According to r2SCAN+rVV10, the reaction In (second layer) + Si (top layer) → In (top layer) + Si (second layer) (direct exchange between the top two layers; the two bonded atoms swap places directly, with no adatom or vacancy to help) on bare silicon (001) wafer surface, 2×1 reconstructed (2.36 nm² slab cell) (remark: not checked against measurements; the surface rearranged as it relaxed) has an E_rxn of -0.67 eV. At the PBEsol ΔSCF on r2SCAN+rVV10 geometries level, a surface Hf atom (bonded to 6 O, and to N of the adsorbate; 1.2 Å below the adsorbate-free surface's top heavy atom) beside reacted SiH2(NHtBu)2 (split into C4H12NSi (on Hf and O) and C4H10N (on Hf)) on bare monoclinic HfO2(-111) (coverage 0.76 per nm²) (remark: its lab check passed, but had no case like this; its calibration, in a metal, may not carry over; other products may be lower; less sure for a transition metal in a compound) shows a binding energy Eb of the hafnium 4f7/2 level with respect to the vacuum level of the surface without adsorbates (calibrated to one measured line) of 20.81 eV. At the a collision-limit estimate on PBE0-D3(BJ) with Lindemann falloff level, the gas-phase reaction SiBr3Cl → SiBr3 + Cl (remark: not checked against measurements) shows an upper bound on the rate constant as log10(k/s⁻¹), 300 °C, 100 Pa N2 of -22.1. At the ωB97X-D3(BJ) level, gaseous ZnMe(nBu)⁺ (doublet, cation of: butyl(methyl)zinc) shows a zero-point energy EZP of 4.239 eV. According to ωB97M-V//PBE0-D3(BJ), the gas-phase reaction Zr(MeCp)2Me(OMe) → Zr(MeCp)2HMe + HCHO (remark: not checked against measurements; the saddle lies below the separated products) has a one-step enthalpic barrier at 298 K of 230.7 kJ/mol, a single-step Gibbs free energy barrier at 298 K and 1 bar of 235 kJ/mol, a single-step Gibbs free energy barrier at 500 K and 1 bar of 238 kJ/mol and a single-step Gibbs free energy barrier at 700 K and 1 bar of 242 kJ/mol. At the PBEsol + Boltzmann transport with a constant mean free path level, Zr5CuSn3 intermetallic in P6_3/mcm (DFT-r2SCAN optimised crystal structure) (remark: the same calculation in r2SCAN missed its lab check; a component's sign depends on the scattering that is assumed; may not be converged; so anisotropic that a polycrystal's value can lie far from the mean) shows an ordinary RH at 295 K (H ∥ a, low-field limit, negative if electron-like) of 0.444 ×10⁻¹⁰ m³/C, an ordinary Hall coefficient R0 in the low-field limit (T = 295 K, H ∥ c, negative for electrons) of 1.67 ×10⁻¹⁰ m³/C and an ordinary RH at 295 K (low-field limit, directional average, negative if electron-like) of 0.853 ×10⁻¹⁰ m³/C. At the a collision-limit estimate on CCSD(T)//PBE0-D3(BJ) level, the gas-phase reaction HfMe(OMe)3 → Hf(OMe)3 + Me (remark: not checked against measurements) shows a log10 of an upper bound on the high-pressure rate constant in s⁻¹ at 200 °C of -15.3, a log10 of an upper bound on the high-pressure rate constant in s⁻¹ at 300 °C of -9.2 and a log10 of an upper bound on the high-pressure rate constant in s⁻¹ at 400 °C of -4.9. At the scalar-relativistic LDA level, an isolated neutral Lu–Tl atom pair (different orbitals for different spins, lowest state found) (remark: unlike r2SCAN's) shows a Nα − Nβ at R = 0.6 Å of 0.00, a Nα − Nβ at R = 0.8 Å of 0.00, a Nα − Nβ at R = 1.2 Å of 2, a Nα − Nβ at R = 1.3 Å of 2, a Nα − Nβ at R = 1.4 Å of 2 and a Nα − Nβ at R = 1.5 Å of 2.